Simulation summary

PBEsol run on Cu2GaAlSe4 (space group I-4) finished: electron effective mass m* = 0.07 m_e
PBE run on AlGa₂In₃N₆ (space group Cm, no. 8), [001] axis strained by +1%, remaining dimensions unchanged finished: electron effective mass m* = 0.08 m_e
r2SCAN run on Ta3VO10 (space group Amm2), +1.6% biaxial strain in the (001) plane (remark: doubtful) finished: electron effective mass m* = 1.47 m_e
PBE+D3(BJ) run on ScTaCl8 (space group P2) finished: electron effective mass m* = 2.76 m_e
LDA run on AlBP₂ (space group Pm, no. 6) (remark: doubtful) finished: electron effective mass m* = 0.36 m_e
PBEsol run on HfZr4O10 (space group I4/m) finished: electron effective mass m* = 0.79 m_e
PW91 run on NiLa₂SiO₆ (space group P1̄, no. 2) (remark: doubtful) finished: electron effective mass m* = 2.36 m_e
r2SCAN run on ordered PbI₀.₂₅Br₁.₇₅ (space group Cm, no. 8) (remark: doubtful) finished: electron effective mass m* = 0.44 m_e
PBE+D3(BJ) run on ordered Cd₀.₅Zn₀.₅Te (space group P4̄m2, no. 115), biaxial ε∥ = +2.4%, (110) plane finished: electron effective mass m* = 0.07 m_e
LDA run on CsPbClBr2 (space group P4/mmm), -4.5% uniaxial strain along [100] finished: electron effective mass m* = 0.15 m_e
PBE run on Zr₂HfGeO₈ (space group P4̄m2, no. 115), at a pressure of 5 GPa finished: electron effective mass m* = 0.36 m_e
mBJ run on GeSi₂ (space group Cm, no. 8), at a pressure of 4 GPa (remark: doubtful) finished: electron effective mass m* = 0.31 m_e
PBEsol run on Na₆SiWO₈ (space group P2, no. 3) finished: electron effective mass m* = 3.39 m_e
r2SCAN run on ordered CdTe₀.₅Se₀.₅ (space group P4̄m2, no. 115), biaxial ε∥ = -1.2%, (110) plane finished: electron effective mass m* = 0.09 m_e
r²SCAN+D4 run on Bi2SSeTe (space group R3m) (remark: doubtful) finished: electron effective mass m* = 0.18 m_e
GLLB-SC run on ordered BaZr₀.₅Ti₀.₅O₃ (space group P4/mmm, no. 123), -1% axial strain in the [001] direction finished: electron effective mass m* = 0.82 m_e
LDA run on ordered Sn₀.₁Si₀.₄Ge₀.₅ (space group Imm2, no. 44) (remark: doubtful: the gap is so narrow that the bands may be inverted) finished: electron effective mass m* = 0.26 m_e
revPBE+D3(BJ) run on aluminum nitride, atomically thin sheet finished: electron effective mass m* = 0.48 m_e
WC run on LuLi₂Cl₅ (space group I4/m, no. 87), -1.5% axial strain in the [110] direction (remark: doubtful) finished: electron effective mass m* = 1.11 m_e
PBE run on ordered Hf₀.₅Zr₀.₅SiO₄ (space group I4̄m2, no. 119), biaxial ε∥ = -1.5%, (110) plane finished: electron effective mass m* = 1.70 m_e
r2SCAN run on Zr₂ScKO₆ (space group P4/mmm, no. 123) finished: electron effective mass m* = 0.94 m_e
PBEsol run on SnSiC2 (space group P3m1) finished: electron effective mass m* = 0.41 m_e
PBE run on ordered Hf₀.₅Zr₀.₂₅Ti₀.₂₅O₂ (space group C222, no. 21) finished: electron effective mass m* = 0.89 m_e
PBE run on yttrium niobate (space group P4̄m2, no. 115) (remark: doubtful) finished: electron effective mass m* = 0.57 m_e